LiIr2Ga2Sn (space group P63/mmc, No. 194) was studied in r²SCAN, with independent particles, where its imaginary refractive index k of the film at 193 nm equals 1.85, its n_film(193 nm) equals 1.94 and its thickness for OD 3 at 193 nm equals 57 nm. pyrite FeS2 (space group Pa-3) was studied in r²SCAN with the gap of HSE06, with independent particles, where its imaginary refractive index k of the film at 193 nm equals 2.12 and its n_film(193 nm) equals 2.40. CaReB4 (space group Pbam, No. 55) was studied in r²SCAN with the gap of HSE06, with independent particles, where its imaginary refractive index k of the film at 193 nm equals 1.99, its n_film(193 nm) equals 2.13 and its thickness for OD 3 at 193 nm equals 53 nm. CrAlB (space group Cmcm, No. 63) was studied in r²SCAN, with independent particles, where its imaginary refractive index k of the film at 193 nm equals 2.68, its n_film(193 nm) equals 1.81 and its thickness for OD 3 at 193 nm equals 40 nm. BaCuInS3 (space group Cmcm) was studied in r²SCAN with the gap of HSE06, with independent particles, where its imaginary refractive index k of the film at 193 nm equals 1.66 and its n_film(193 nm) equals 2.65. Within r²SCAN with the gap of HSE06, with independent particles, SrGe4O9 (space group P321) is found to have an imaginary refractive index k of the film at 193 nm of 0.18 and a n_film(193 nm) of 2.07. Within r²SCAN with the gap of HSE06, with independent particles, CaAgI3 (space group C2/m, No. 12) is found to have an imaginary refractive index k of the film at 193 nm of 1.13 and a n_film(193 nm) of 2.12. TiSe5 (space group Cmcm, No. 63) was studied in r²SCAN+D4, with independent particles, where its imaginary refractive index k of the film at 193 nm equals 1.38 and its n_film(193 nm) equals 1.15. orthorhombic ZnSnN2 (space group Pna21) was studied in r²SCAN+rVV10 with the gap of HSE06, with independent particles, where its imaginary refractive index k of the film at 193 nm equals 1.03 and its n_film(193 nm) equals 2.39. Nb3Bi (space group Pm-3n) was studied in r²SCAN, with independent particles, where its imaginary refractive index k of the film at 193 nm equals 2.44, its n_film(193 nm) equals 1.81 and its thickness for OD 3 at 193 nm equals 43 nm. CdZn3Sb8O16 (space group C2, No. 5) was studied in r²SCAN+rVV10 with the gap of HSE06, with independent particles, where its imaginary refractive index k of the film at 193 nm equals 1.22 and its n_film(193 nm) equals 2.12. Within r²SCAN+rVV10 with the gap of HSE06, with independent particles, LiGe3N4 (space group Pbca, No. 61) is found to have an imaginary refractive index k of the film at 193 nm of 0.92 and a n_film(193 nm) of 2.69. NiIrO3 (space group R-3, No. 148) was studied in r²SCAN, with independent particles, where its imaginary refractive index k of the film at 193 nm equals 0.93 and its n_film(193 nm) equals 1.95. Within r²SCAN+rVV10 with the gap of HSE06, with independent particles, BaBi2O4 (space group C2/c) is found to have an imaginary refractive index k of the film at 193 nm of 1.04 and a n_film(193 nm) of 2.22. Within r²SCAN+rVV10, with independent particles, Hg3In6P7Se2 (space group Imm2) is found to have an imaginary refractive index k of the film at 193 nm of 2.29, a n_film(193 nm) of 1.61 and a thickness for OD 3 at 193 nm of 47 nm. Within r²SCAN+rVV10, with independent particles, SbTeSe (space group C2/m) is found to have an imaginary refractive index k of the film at 193 nm of 1.53 and a n_film(193 nm) of 1.06. Na3Y2ScS6 (space group C2/m, No. 12) was studied in r²SCAN with the gap of HSE06, with independent particles, where its imaginary refractive index k of the film at 193 nm equals 1.20 and its n_film(193 nm) equals 2.43. Within r²SCAN, with independent particles, TiWRe2 (space group Fm-3m, No. 225) is found to have an imaginary refractive index k of the film at 193 nm of 3.43, a n_film(193 nm) of 1.33 and a thickness for OD 3 at 193 nm of 31 nm. Within r²SCAN with the gap of HSE06, with independent particles, NaPt2S3 (space group P63mc, No. 186) is found to have an imaginary refractive index k of the film at 193 nm of 1.14 and a n_film(193 nm) of 2.18. Gd2RuN3 (space group Immm, No. 71) was studied in r²SCAN, with independent particles, where its imaginary refractive index k of the film at 193 nm equals 1.48 and its n_film(193 nm) equals 2.38. Within r²SCAN with the gap of HSE06, with independent particles, BaCaSbI (space group R3m, No. 160) is found to have an imaginary refractive index k of the film at 193 nm of 1.41 and a n_film(193 nm) of 1.72. CuNbO3 (space group R3c, No. 161) was studied in r²SCAN+U with the gap of HSE06, with independent particles, where its imaginary refractive index k of the film at 193 nm equals 1.48 and its n_film(193 nm) equals 2.44. Within r²SCAN, with independent particles, Ca2PdSi (space group P21/m, No. 11) is found to have an imaginary refractive index k of the film at 193 nm of 1.40 and a n_film(193 nm) of 1.09. Within r²SCAN, with independent particles, B20 manganese silicide (space group P213, No. 198) is found to have an imaginary refractive index k of the film at 193 nm of 2.52, a n_film(193 nm) of 3.01 and a thickness for OD 3 at 193 nm of 40 nm. Within r²SCAN with the gap of HSE06, with independent particles, Y2AlTeSeBr3Cl2 (space group C2, No. 5) is found to have an imaginary refractive index k of the film at 193 nm of 1.15 and a n_film(193 nm) of 2.19. Within r²SCAN, with independent particles, Pd5Ga2O8 (space group C2/m, No. 12) is found to have an imaginary refractive index k of the film at 193 nm of 1.37 and a n_film(193 nm) of 2.03. TaVO4 (space group I41md, No. 109) was studied in r²SCAN+U with the gap of HSE06, with independent particles, where its imaginary refractive index k of the film at 193 nm equals 0.94 and its n_film(193 nm) equals 2.64. platinum monoboride (space group P63/mmc, No. 194) was studied in r²SCAN, with independent particles, where its imaginary refractive index k of the film at 193 nm equals 2.22 and its n_film(193 nm) equals 1.81. Within r²SCAN with the gap of HSE06, with independent particles, Pd5Au2O8 (space group P-1, No. 2) is found to have an imaginary refractive index k of the film at 193 nm of 1.41 and a n_film(193 nm) of 2.37. Al3Ti4Ta2NbO20 (space group Pnc2, No. 30) was studied in r²SCAN with the gap of HSE06, with independent particles, where its imaginary refractive index k of the film at 193 nm equals 1.29 and its n_film(193 nm) equals 2.34. BaLaN4 (space group C2, No. 5) was studied in r²SCAN, with independent particles, where its imaginary refractive index k of the film at 193 nm equals 0.59 and its n_film(193 nm) equals 1.36. Within r²SCAN with the gap of HSE06, with independent particles, Dy6SbO12 (space group R-3, No. 148) is found to have an imaginary refractive index k of the film at 193 nm of 0.18 and a n_film(193 nm) of 2.28.